PET-OMAD-S (machine-learned potential) predicts that AgNa2YCl6 (space group R3, rhombohedral) has a GH of 7.26 GPa, a VRH Young's modulus of 20.05 GPa, an elastic stiffness coefficient c11 of 38.96 GPa, an elastic stiffness coefficient c12 of 24.70 GPa, an elastic stiffness coefficient c13 of 22.53 GPa and an elastic stiffness coefficient c33 of 35.88 GPa.

r2SCAN meta-GGA gives In2SSe2 (space group Imm2) a GH of 13.20 GPa, a VRH Young's modulus of 33.43 GPa, a polycrystalline Poisson's ratio ν (Hill average) of 0.266, an aggregate compressional wave velocity VP of 2.936 km/s and a polycrystalline transverse sound velocity of 1.657 km/s.

PET-MAD-S 1.6 (machine-learned potential) predicts that LaYSeTe (space group R3m, rhombohedral) has a GH of 27.25 GPa, a VRH Young's modulus of 71.51 GPa, an elastic stiffness coefficient c11 of 99.52 GPa, an elastic stiffness coefficient c12 of 37.98 GPa, an elastic stiffness coefficient c13 of 52.58 GPa and an elastic stiffness coefficient c33 of 85.38 GPa.

PET-OMat-S+D3(BJ) (machine-learned potential) predicts that KInS2 (space group I-4m2) has a GH of 15.70 GPa, a VRH Young's modulus of 40.95 GPa, an elastic stiffness coefficient c11 of 83.99 GPa, an elastic stiffness coefficient c12 of 5.71 GPa, an elastic stiffness coefficient c13 of 17.67 GPa and an elastic stiffness coefficient c33 of 63.41 GPa.

GGA-PBEsol gives Ti2HgI4 (space group C2/m, monoclinic) a GH of 9.45 GPa, a VRH Young's modulus of 23.11 GPa, a max. Γ phonon freq. (computed cell) of 281.7 cm-1, a polycrystalline Poisson's ratio ν (Hill average) of 0.223, an aggregate compressional wave velocity VP of 2.127 km/s and a polycrystalline transverse sound velocity of 1.270 km/s.

GGA-PBEsol predicts that Tl2PdHgBr6 (space group C2/m, monoclinic) has a GH of 5.92 GPa, a VRH Young's modulus of 15.65 GPa, a polycrystalline Poisson's ratio ν (Hill average) of 0.321, an aggregate compressional wave velocity VP of 1.881 km/s and a polycrystalline transverse sound velocity of 0.965 km/s.

MACE-MPA-0 (machine-learned potential) predicts that YInSSe (space group R3m, rhombohedral) has a GH of 9.62 GPa, a VRH Young's modulus of 25.09 GPa, an elastic stiffness coefficient c11 of 66.01 GPa, an elastic stiffness coefficient c12 of 19.22 GPa, an elastic stiffness coefficient c13 of 9.89 GPa and an elastic stiffness coefficient c33 of 19.42 GPa.

PET-MAD-S 1.6 (machine-learned potential) predicts that BeAg2I4 (space group I-42m, tetragonal) has a GH of 4.61 GPa, a VRH Young's modulus of 12.51 GPa, an elastic stiffness coefficient c11 of 16.40 GPa, an elastic stiffness coefficient c12 of 11.53 GPa, an elastic stiffness coefficient c13 of 16.75 GPa and an elastic stiffness coefficient c33 of 26.24 GPa.

HSE06 hybrid DFT predicts that In4NP2As (space group P3m1) has a GH of 31.71 GPa, a VRH Young's modulus of 83.14 GPa, an elastic stiffness coefficient c11 of 112.8 GPa, an elastic stiffness coefficient c12 of 54.63 GPa, an elastic stiffness coefficient c13 of 45.39 GPa and an elastic stiffness coefficient c33 of 145.6 GPa.

PET-OMat-S (machine-learned potential) gives SrLaCo2N2 (space group P-4m2, tetragonal) a GH of 48.82 GPa, a VRH Young's modulus of 128.6 GPa, an elastic stiffness coefficient c11 of 285.6 GPa, an elastic stiffness coefficient c12 of 40.80 GPa, an elastic stiffness coefficient c13 of 62.45 GPa and an elastic stiffness coefficient c33 of 171.3 GPa.

SevenNet-0 (machine-learned potential) gives ReAlSn (space group I4mm, tetragonal) a GH of 23.73 GPa, a VRH Young's modulus of 66.57 GPa, an elastic stiffness coefficient c11 of 205.8 GPa, an elastic stiffness coefficient c12 of 162.5 GPa, an elastic stiffness coefficient c13 of 99.19 GPa and an elastic stiffness coefficient c33 of 92.37 GPa.

MACE-MPA-0 (machine-learned potential) predicts that Sc4CNO2 (space group I4/mmm) has a GH of 133.0 GPa, a VRH Young's modulus of 321.5 GPa, an elastic stiffness coefficient c11 of 341.0 GPa, an elastic stiffness coefficient c12 of 99.83 GPa, an elastic stiffness coefficient c13 of 98.14 GPa and an elastic stiffness coefficient c33 of 383.6 GPa.

GGA-PBEsol gives Ag2ZnGeS2Se2 (space group Fmm2, orthorhombic) a GH of 19.31 GPa, a VRH Young's modulus of 52.64 GPa, a polycrystalline Poisson's ratio ν (Hill average) of 0.363, an aggregate compressional wave velocity VP of 4.112 km/s, a polycrystalline transverse sound velocity of 1.906 km/s and an elastic-constant Debye temperature TD of 226.4 K.

PET-OMat-S (machine-learned potential) predicts that HfNb3PdIn (space group P1, triclinic) has a GH of 42.34 GPa, a VRH Young's modulus of 114.8 GPa, a max. Γ phonon freq. (computed cell) of 212.0 cm-1, a polycrystalline Poisson's ratio ν (Hill average) of 0.356, an aggregate compressional wave velocity VP of 4.352 km/s and a polycrystalline transverse sound velocity of 2.057 km/s.

PET-OMat-S (machine-learned potential) gives Ta2Mo (space group Fmmm, orthorhombic) a GH of 52.32 GPa, a VRH Young's modulus of 144.6 GPa, a polycrystalline Poisson's ratio ν (Hill average) of 0.382, an aggregate compressional wave velocity VP of 4.334 km/s, a polycrystalline transverse sound velocity of 1.894 km/s and an elastic-constant Debye temperature TD of 245.8 K.

PET-OMat-S (machine-learned potential) gives YScPd2 (space group Fm-3m) a GH of 23.39 GPa, a VRH Young's modulus of 64.95 GPa, an elastic stiffness coefficient c11 of 134.2 GPa, an elastic stiffness coefficient c12 of 78.19 GPa, an elastic stiffness coefficient c44 of 20.73 GPa and a polycrystalline Poisson's ratio ν (Hill average) of 0.388.